Calculated properties

r2SCAN+rVV10//rev-vdW-DF2 predicts that decomposition of RuCl4* to RuCl3* + Cl* on Ru/Si-terminated RuSi(110) in the CsCl structure type, preloaded with 14.4 Si/nm² (surface cell area 0.97 nm²) (remark: the same calculation in rev-vdW-DF2 missed its lab check on clean surfaces' barriers; no saddle was found on the path; may be bound too weakly, as this method favours another spin; further bonds break past the saddle; it binds differently on the clean surface) has a difference in the proposed energy profile's maximum, precovered minus clean surface, with the gas phase as energy zero of 2.97 eV.
optB88-vdW//rev-vdW-DF2 predicts that the reaction Cu(Me-amd)* → Cu(CH3NC(CH3)NCH2)* + H* on Al-terminated θ-CuAl2(001) precovered with 15.7 Al per nm² (1.46 nm² cell, Me-amd: N,N'-dimethylacetamidinate) (remark: the same calculation in rev-vdW-DF2 missed its lab check on clean surfaces' barriers; the surface itself rearranges; the clean surface was searched harder than the layer; no saddle was found on the path; the clean surface's value is doubtful) has a difference in the proposed energy profile's maximum, precovered minus clean surface, with the gas phase as energy zero of 0.51 eV.